First-principles data

At the r2SCAN level, Si impurity at the Sigma 11 (113) symmetric tilt boundary about [11̄0] in fcc Al (0.93 nm² per solute atom) (remark: not checked against measurements) shows a ΔE_seg,FS from substitutional bulk Al, minimum-energy site on either fracture surface, negative if bound of -0.41 eV.